Simulation summary

Within harmonic transition-state theory on optB88-vdW//rev-vdW-DF2, the elementary step cyclo[CCCH$_2$CH$_2$CCCH$_2$CH]* + O* -> cyclo[CCCH$_2$CH$_2$CCCHCH]* + OH* on the Ru(0001) surface (remark: the same calculation in rev-vdW-DF2 missed its lab check on barriers) is found to have a base-10 logarithm of the per-site forward rate constant in s⁻¹ at 200 °C and unit coverages of -3.0, a base-10 logarithm of the per-site forward rate constant in s⁻¹ at 300 °C and unit coverages of -0.1, a base-10 logarithm of the per-site forward rate constant in s⁻¹ at 400 °C and unit coverages of 1.9 and a log10 of the site-normalized backward rate constant in s⁻¹ at unit coverages, 300 °C of 3.0. the decomposition of adsorbed IrCl(CO)$_2$ to adsorbed IrCl(CO) and CO over the iridium (111) surface with 3.9 preadsorbed CO per square nanometer (cell cross-section 1.03 nm^2) was studied in harmonic transition-state theory on rev-vdW-DF2 (remark: this method missed its lab check on clean surfaces' barriers; the barrier may be too high, as the path starts above the reactants' lowest state), where its log10 k$_f$(200 °C) in s⁻¹ equals 8.2, its log10 k$_f$(300 °C) in s⁻¹ equals 9.0, its log10 k$_f$(400 °C) in s⁻¹ equals 9.5 and its log10 of the site-normalized backward rate constant in s⁻¹ at unit coverages, 300 °C equals 7.9. Within harmonic transition-state theory on RPBE//rev-vdW-DF2, the reaction Al(C2H5)2(EtCp)* → Al(C2H5)(EtCp)* + C2H5* on Al/Co-terminated CoAl(110) is found to have a log10 k$_f$(200 °C) in s⁻¹ of 12.3, a log10 k$_f$(300 °C) in s⁻¹ of 12.4, a log10 k$_f$(400 °C) in s⁻¹ of 12.4 and a log10 of the fraction of gas-phase collisions with the surface that lead to reaction at 300 °C of -3.9. Within harmonic transition-state theory on rev-vdW-DF2, the splitting of surface-bound SiH$_4$ into adsorbed SiH$_3$ and one hydrogen adatom on the silicon-terminated (111) face of C54-structure TiSi$_2$ precovered with 8.8 extra silicon atoms per square nanometer (cell cross-section 1.36 nm^2) (remark: this method missed its lab check on clean surfaces' barriers) is found to have a log10 k$_f$(200 °C) in s⁻¹ of 2.2, a log10 k$_f$(300 °C) in s⁻¹ of 3.8, a log10 k$_f$(400 °C) in s⁻¹ of 5.0, a log10 of the site-normalized backward rate constant in s⁻¹ at unit coverages, 300 °C of 0.1 and a log10 of the fraction of gas-phase collisions with the surface that lead to reaction at 300 °C of -8.1. Within harmonic transition-state theory on optB88-vdW//rev-vdW-DF2, the reaction Si2H6* + F* → SiH3SiH2* + HF* on Si-terminated tetragonal MoSi2(112) (remark: the same calculation in rev-vdW-DF2 missed its lab check on barriers; a lower path, on which other bonds change too, may exist) is found to have a base-10 logarithm of the per-site forward rate constant in s⁻¹ at 200 °C and unit coverages of -8.1, a base-10 logarithm of the per-site forward rate constant in s⁻¹ at 300 °C and unit coverages of -4.6, a base-10 logarithm of the per-site forward rate constant in s⁻¹ at 400 °C and unit coverages of -2.1 and a log10 of the site-normalized backward rate constant in s⁻¹ at unit coverages, 300 °C of 3.0. Within harmonic transition-state theory on r²SCAN+rVV10//rev-vdW-DF2, the decomposition of the HI adsorbate to H and I adatoms on molybdenum (321) (remark: the same calculation in rev-vdW-DF2 missed its lab check on barriers; the saddle is mainly another motion than the bond's breaking) is found to have a log10 k$_f$(200 °C) in s⁻¹ of 11.2, a log10 k$_f$(300 °C) in s⁻¹ of 11.4, a log10 k$_f$(400 °C) in s⁻¹ of 11.5, a log10 of the site-normalized backward rate constant in s⁻¹ at unit coverages, 300 °C of -12.3 and a log10 of the fraction of gas-phase collisions with the surface that lead to reaction at 300 °C of 0.0. Within harmonic transition-state theory on rev-vdW-DF2, the reaction Rh(cyclo[CH2CH2CHCHCH2CHCHCH])(EtCp)* → Rh(EtCp)* + cyclo[CH2CH2CHCHCH2CHCHCH]* on Rh(111) (remark: this method missed its lab check on barriers; DFT didn't follow the whole path) is found to have a log10 k$_f$(200 °C) in s⁻¹ of 2.0, a log10 k$_f$(300 °C) in s⁻¹ of 3.9, a log10 k$_f$(400 °C) in s⁻¹ of 5.2 and a log10 of the site-normalized backward rate constant in s⁻¹ at unit coverages, 300 °C of 1.3. Within harmonic transition-state theory on rev-vdW-DF2, SiCl$_2$N(CH$_3$)$_2$* -> SiClN(CH$_3$)$_2$* + Cl* on RhSi(011) with the MnP structure, Si-terminated, in the b < a < c setting (remark: this method missed its lab check on barriers) is found to have a log10 k$_f$(200 °C) in s⁻¹ of 10.6, a log10 k$_f$(300 °C) in s⁻¹ of 11.0, a log10 k$_f$(400 °C) in s⁻¹ of 11.3 and a log10 of the site-normalized backward rate constant in s⁻¹ at unit coverages, 300 °C of 6.9. the reaction Al(Me-amd)Cl* → Al(Me-amd)* + Cl* on Al/Rh-terminated RhAl(110) (Me-amd: N,N'-dimethylacetamidinate) was studied in harmonic transition-state theory on optB88-vdW//rev-vdW-DF2 (remark: the same calculation in rev-vdW-DF2 missed its lab check on barriers), where its log10 k$_f$(200 °C) in s⁻¹ equals 9.7, its log10 k$_f$(300 °C) in s⁻¹ equals 10.4, its log10 k$_f$(400 °C) in s⁻¹ equals 11.0 and its log10 of the site-normalized backward rate constant in s⁻¹ at unit coverages, 300 °C equals 10.7. the elementary step N(CH$_3$)$_2$* + * → CH$_3$NCH$_2$* + H* on Al$_3$Ta(110) with Al termination was studied in harmonic transition-state theory on r²SCAN+rVV10//rev-vdW-DF2 (remark: the same calculation in rev-vdW-DF2 missed its lab check on barriers), where its log10 k$_f$(200 °C) in s⁻¹ equals -1.3, its log10 k$_f$(300 °C) in s⁻¹ equals 1.3, its log10 k$_f$(400 °C) in s⁻¹ equals 3.1 and its log10 of the site-normalized backward rate constant in s⁻¹ at unit coverages, 300 °C equals 9.6. the loss of one H atom from adsorbed AlHF$_2$ to the Al/Ni-terminated NiAl(110) surface, leaving AlF$_2$* and H* was studied in harmonic transition-state theory on r²SCAN+rVV10//rev-vdW-DF2 (remark: the same calculation in rev-vdW-DF2 missed its lab check on barriers), where its log10 k$_f$(200 °C) in s⁻¹ equals 13.0, its log10 k$_f$(300 °C) in s⁻¹ equals 13.1, its log10 k$_f$(400 °C) in s⁻¹ equals 13.1, its log10 of the site-normalized backward rate constant in s⁻¹ at unit coverages, 300 °C equals 11.5 and its log10 of the fraction of gas-phase collisions with the surface that lead to reaction at 300 °C equals 0.0. Within harmonic transition-state theory on RPBE//rev-vdW-DF2, the reaction SiIOH* → OH* + SiI* on Si-terminated Mo3Si(110) is found to have a log10 k$_f$(200 °C) in s⁻¹ of 7.7, a log10 k$_f$(300 °C) in s⁻¹ of 8.5, a log10 k$_f$(400 °C) in s⁻¹ of 9.0 and a log10 of the site-normalized backward rate constant in s⁻¹ at unit coverages, 300 °C of 9.1.